Compound	System	Method	Result
second transition state in the aqueous cleavage of the P-O bond of PH(O)(OCH2CH3)-OCH2CH3 by acid hydrolysis with H3O⁺	3 further explicit waters, etchant at 1 mol/L, associative path; at this point: H transfer	ωB97M-V/SMD//B3LYP-D4	Wiberg index of the scissile P–O bond to the leaving group 0.78; partial charge on the central P from IAO population analysis 1.94 e; leaving-oxygen IAO charge -0.70 e
first intermediate in the aqueous cleavage of the P-O bond of PO(OH)2-OPO(OH)2 (a cluster model of phosphosilicate glass) by HF2⁻	3 further explicit waters, etchant at 1 mol/L, associative path; at this point: adduct	ωB97M-V/SMD//B3LYP-D4	Wiberg index of the scissile P–O bond to the leaving group 0.47; partial charge on the central P from IAO population analysis 2.24 e; leaving-oxygen IAO charge -0.98 e; WBI(P–F, new bond) 0.49
first intermediate in the aqueous cleavage of the P-O bond of PO(OH)2-OSi(OH)3 (a cluster model of phosphosilicate glass) by HF with H3O⁺	3 further explicit waters, etchant at 1 mol/L, its parts already together, associative path; at this point: adduct	ωB97M-V/SMD//B3LYP-D4	Wiberg index of the scissile P–O bond to the leaving group 0.64; partial charge on the central P from IAO population analysis 2.28 e; leaving-oxygen IAO charge -1.00 e; WBI(P–F, new bond) 0.49
intermediate in the aqueous cleavage of the P-O bond of PO(OH)2-OSi(OH)3 (a cluster model of phosphosilicate glass) by water (helped by H3PO4)	3 further explicit waters, etchant at 1 mol/L, associative path; at this point: adduct	ωB97M-V/SMD//B3LYP-D4	Wiberg index of the scissile P–O bond to the leaving group 0.54; partial charge on the central P from IAO population analysis 2.22 e; leaving-oxygen IAO charge -0.98 e